Simulation summary

* a-InGaZnO4 (cooling rate 270 K/ps), Ga atom (bonded to 4 O at 1.81 to 1.94 Å), pristine, quenched model 3: HSE06 on r2SCAN geometries (remark: such values missed their lab check; a learned potential made the glass) NQCC C_Q for Ga-71 23.5 MHz
* amorphous In-Ga-O with In:Ga = 1:1, Ga atom (bonded to 5 O at 1.82 to 2.15 Å), pristine, quenched model 1: r2SCAN meta-GGA (remark: such values missed their lab check; a learned potential made the glass) NQCC C_Q for Ga-71 -19.4 MHz, electric field gradient asymmetry parameter 0.34